{"formula": "AsCuOTb", "sg": "No. 129", "xc": "DFT-HSE06", "remark": "4f moments left out", "net spin moment [μ_B/atom]": 0.0}
{"formula": "stannite BeCu2Se4Sn", "xc": "r²SCAN+rVV10", "net spin moment [μ_B/atom]": 0.0}